DFT results

Task: estimate the r2SCAN + T-matrix and Boltzmann transport result for Cu on Si's site in 4H-SiC (P63mc) (4H polytype, hexagonal (h) Si site, charge -2, 1 unpaired electron, no free-carrier scattering, 1e20 defects/cm³, averaged over directions) (remark: this method missed its lab check on dopants that give free carriers; the defect's scattering is probably a little low; leaves out scattering by the defect's spin or reorientation; rough, as its electronic state depends on the k-points; sensitive to a small gap between the defect's levels).
Answer: 200 K lattice thermal conductivity 257 W/m-K, 400 K lattice thermal conductivity 117 W/m-K and 600 K lattice thermal conductivity 81.6 W/m-K

Task: estimate the PBEsol (partly with r2SCAN force constants) + T-matrix and Boltzmann transport result for an interstitial C atom in beta-Si3N4 (-2 charge state, 1 × 10²⁰ defects per cm³, excluding scattering by free carriers, isotropic average) (remark: the same calculation in r2SCAN missed its lab check on dopants that give free carriers; the defect's scattering is probably a little low; this method makes the pure crystal's conductivity far too high).
Answer: 200 K lattice thermal conductivity 101 W/m-K, 400 K lattice thermal conductivity 59.0 W/m-K and 600 K lattice thermal conductivity 42.7 W/m-K

Q: What does r2SCAN + T-matrix and Boltzmann transport give for an interstitial Na atom in ZB InP (charge state +1, free-carrier scattering neglected, defect concentration 1 × 10²⁰ cm⁻³) (remark: this method missed its lab check on dopants that give free carriers; the defect's scattering is probably a little low)?
A: The 200 K lattice thermal conductivity is 49.7 W/m-K, the 400 K lattice thermal conductivity is 26.4 W/m-K and the 600 K lattice thermal conductivity is 17.3 W/m-K.

Q: What does r2SCAN + T-matrix and Boltzmann transport give for a substitutional Si impurity at the O site in bixbyite In2O3 (Ia-3) (charge state +4, off-site Si (interstitial–vacancy-like), free-carrier scattering neglected, defect concentration 1×10²⁰ cm⁻³) (remark: this method missed its lab check on dopants that give free carriers; the defect's scattering is probably a little low)?
A: The 200 K lattice thermal conductivity is 8.50 W/m-K, the 400 K lattice thermal conductivity is 5.34 W/m-K and the 600 K lattice thermal conductivity is 4.15 W/m-K.

Q: What does PBEsol (partly with r2SCAN force constants) + T-matrix and Boltzmann transport give for an interstitial Al atom in zinc blende BP (q = +2, 1 unpaired spin, defect density 1e20 cm⁻³, without phonon-carrier scattering) (remark: the same calculation in r2SCAN missed its lab check on dopants that give free carriers; leaves out scattering by the defect's spin or reorientation; from a small supercell, whose images affect the defect strongly; sensitive to a small gap between the defect's levels)?
A: The 200 K lattice thermal conductivity is 373 W/m-K, the 400 K lattice thermal conductivity is 164 W/m-K and the 600 K lattice thermal conductivity is 115 W/m-K.

Q: What does r2SCAN + T-matrix and Boltzmann transport give for an interstitial B atom in rutile GeO2 (+3 charge state, 1 × 10²⁰ defects per cm³, excluding scattering by free carriers, isotropic average) (remark: this method missed its lab check on dopants that give free carriers; the defect's scattering is probably a little low)?
A: The 200 K lattice thermal conductivity is 55.7 W/m-K, the 400 K lattice thermal conductivity is 28.1 W/m-K and the 600 K lattice thermal conductivity is 19.2 W/m-K.